Calculated properties

Within PBEsol, LaYBr3Cl3 [P-6] (1 + 1 superlattice) is found to have a formation energy from the elements of -2.3 eV/atom.
A sheet of Pt2STe (bilayer, parallel stacking, S over Te) was studied in LDA (remark: doubtful), where its WF equals 4.8 eV.
Within PET-OMat-S (machine-learned potential), tetragonal InTlCu2Se2S2 [P-4] (2/2 SL) is found to have an atomic volume of 24 Å³ per atom.
CaCdAsH [P4/mmm] (2 + 2 superlattice) was studied in PBEsol, where its density equals 4.863 g cm⁻³, its ⟨dNN⟩ equals 2.444 Å, its a equals 4.557 Å, its unit cell dimension c equals 15.03 Å, its mean nearest-neighbour (NN) distance of calcium for a coordination number of 2 equals 2.279 Å and its mean nearest-neighbour (NN) distance of cadmium for a coordination number of 2 equals 2.279 Å.